{"formula": "LiF (110) with a Sc (0001) overlayer", "xc": "r2SCAN+rVV10", "remark": "this method failed a lab check: a work of adhesion's change between two substrates", "work of separation [J/m²]": 0.870, "work of adhesion (at most twice the metal's surface energy) [J/m²]": 0.874, "contact angle [degrees]": 115}
{"formula": "CaZrO3 (010) with a TaIr3 (100) overlayer", "xc": "r2SCAN+rVV10", "shortest distance across [Å]": 1.99, "interface dipole [eV]": 1.54}
{"formula": "Li2ZnBe3B2O8", "sg": "#81", "xc": "r2SCAN", "bulk modulus [GPa]": 194}
{"formula": "InSb (111)A/rhombohedral Al2O3 (0001) stack", "xc": "r2SCAN+rVV10 with HSE06 band edges", "valence offset (film less substrate) [eV]": 2.78, "conduction offset (film less substrate) [eV]": -5.33}
{"formula": "R3m MoS2(0001) on Pnma LaGaO3(110)", "xc": "r2SCAN+rVV10 with HSE06 band edges", "valence offset (film less substrate) [eV]": 1.41, "conduction offset (film less substrate) [eV]": -2.69}
{"formula": "cubic CdS (111)A/Bi2Te2S (0001) stack", "xc": "r2SCAN+rVV10 with HSE06 band edges", "valence offset (film less substrate) [eV]": -0.123, "conduction offset (film less substrate) [eV]": 1.75}
{"formula": "Lu2Ti4Ga3N3", "sg": "#63", "case": "(110)-oriented surface", "xc": "PBEsol", "work function [eV]": 3.4}
{"formula": "hexagonal La (0001)/ZnO (0001)A interface", "xc": "r2SCAN+rVV10 with HSE06 band edges", "remark": "this method failed a lab check: a barrier's change between two metals on one substrate", "electron barrier [eV]": 0.305, "hole barrier [eV]": 2.22}
{"formula": "4H SiC(10-10) on P63mc GaN(10-10)", "xc": "r2SCAN+rVV10 with HSE06 band edges", "valence offset (film less substrate) [eV]": 0.473, "conduction offset (film less substrate) [eV]": 0.415}
{"formula": "Ta-ended tungsten carbide-type TaN (0001) with a W (110) overlayer", "xc": "r2SCAN+rVV10", "work of separation [J/m²]": 6.88, "work of adhesion (at most twice the metal's surface energy) [J/m²]": 6.88, "contact angle [degrees]": 40.7, "spacing [Å]": 2.38}
{"formula": "ZnRh2O4 (100) with a LiI (100) overlayer", "xc": "r2SCAN+rVV10", "work of separation [J/m²]": 1.29, "shortest distance across [Å]": 1.84, "interface dipole [eV]": -0.710}
{"formula": "ThIn3", "sg": "Pm-3m", "xc": "r2SCAN", "magnetic moment [μB/atom]": 0.0}